{"formula": "the reaction (Cp)* → CHCHCHCHCH* on Si-terminated hexagonal MoSi2(10-11)", "xc": "RPBE//rev-vdW-DF2", "remark": "not checked against measurements", "reaction energy (each species adsorbed separately) [eV]": -0.29}